Simulation summary

| Formula | Space group | System | Functional | Remark | Result |
|---|---|---|---|---|---|
| Pt2Si | I4/mmm | interstitial O | RPBE | not checked against measurements | relative formation energy of O (most stable site = 0) under extreme Pt-rich conditions, at which a native defect forms at no energy cost 0.40 eV |
| Cu2Al3 | P-3m1 | interstitial oxygen adjacent to an aluminum vacancy (O_i–V_Al), vacancy on the 2d Al site | DFT (PBEsol) | not checked against measurements; a lower pair with a displaced host atom isn't counted; only metastable, as the same atoms are lower as a pair | relative formation energy of O (most stable site = 0) under extreme Cu-rich conditions, at which a native defect forms at no energy cost 1.25 eV; relative formation energy of O (most stable site = 0) under extreme Al-rich conditions, at which a native defect forms at no energy cost 1.71 eV; ΔE_f relative to the most stable O site (midpoint chemical potentials) 1.38 eV |
| Zr3Al | Pm-3m | interstitial oxygen adjacent to an aluminum vacancy (O_i–V_Al) | DFT (r2SCAN) | not checked against measurements | relative formation energy of O (most stable site = 0) under extreme Zr-rich conditions, at which a native defect forms at no energy cost 1.64 eV; relative formation energy of O (most stable site = 0) under extreme Al-rich conditions, at which a native defect forms at no energy cost 2.93 eV; ΔE_f relative to the most stable O site (midpoint chemical potentials) 2.29 eV |